crystal, symmetry, case, theory, result
Cs2Rh2NiS4, Cmcm, -, GGA-PBEsol, D(E) averaged from about 0.4 eV below to about 0.4 eV above E_F 0.542 states/eV per atom; spin polarisation near the Fermi level -0.61 %; maximum local spin moment 0.160 μB; ΔE vs. Fmmm order -6.540 meV/atom
CoCuO4, I41md, 16 GPa, MS0, D(E) averaged from about 0.4 eV below to about 0.4 eV above E_F 0.416 states/eV per atom; spin polarisation near the Fermi level -35.64 %; maximum local spin moment 0.676 μB
Be8HfZr3, Fmmm, -, HSE, D(E) averaged from about 0.4 eV below to about 0.4 eV above E_F 0.475 states/eV per atom
WMo2CrC4, Amm2, -, HSE, D(E) averaged from about 0.4 eV below to about 0.4 eV above E_F 0.167 states/eV per atom
MnIr3O8, R-3m, -, LDA, D(E) averaged from about 0.4 eV below to about 0.4 eV above E_F 0.696 states/eV per atom; spin polarisation near the Fermi level 1.44 %; maximum local spin moment 2.523 μB
Nb6MoPd, Fmmm, -, rev-vdW-DF2, D(E) averaged from about 0.4 eV below to about 0.4 eV above E_F 0.882 states/eV per atom
FeCu9Zn2, P4/mmm, -, GGA-PBEsol, D(E) averaged from about 0.4 eV below to about 0.4 eV above E_F 0.546 states/eV per atom; spin polarisation near the Fermi level -39.34 %; maximum local spin moment 2.684 μB
Sc6Zn6In2Sn, C2/m, -, vdW-DF-cx, D(E) averaged from about 0.4 eV below to about 0.4 eV above E_F 0.802 states/eV per atom
CoNi2Cu3Al6, Pm, -, HSE, D(E) averaged from about 0.4 eV below to about 0.4 eV above E_F 0.195 states/eV per atom; spin polarisation near the Fermi level -6.67 %; maximum local spin moment 1.296 μB
AuGa2, Pbca, on the lattice of AuSn2, r²SCAN, D(E) averaged from about 0.4 eV below to about 0.4 eV above E_F 0.471 states/eV per atom
Pt2Ag5Au5, Pmmm, -2% uniaxial strain along [010], vdW-DF-C09, D(E) averaged from about 0.4 eV below to about 0.4 eV above E_F 0.380 states/eV per atom
La2Ga2ZnCd, P-3m1, -, r²SCAN, D(E) averaged from about 0.4 eV below to about 0.4 eV above E_F 0.652 states/eV per atom